According to RPBE ΔSCF on r2SCAN+rVV10 geometries, a C atom (in C12H10Mo; bonded to H and 2 C, and to Ru of the surface) of reacted Mo(C6H6)2 (split into C12H10Mo (on Ru) and 2 × H (on Ru)) on clean Ru(0001) surface (θ = 0.99 nm⁻²) (remark: not checked against measurements; other products may be lower) has a core-level C 1s binding-energy shift (relative to C bonded to H, 2 C and Mo in gaseous Mo(C6H6)2, after adding the adsorbate-free surface's work function) of -0.68 eV.
At the r2SCAN+rVV10 level, one Mn atom on free-standing pristine monolayer 1T-ZrS2 (where it lands) shows a Bader charge of Mn of 1.05 e, a Hirshfeld moment on Mn of 4.04 μ_B, a total magnetic moment of 3 μ_B, a nearest-neighbour Mn–S distance of 2.27 angstrom and a nearest-neighbour Mn–Zr distance of 3.11 angstrom.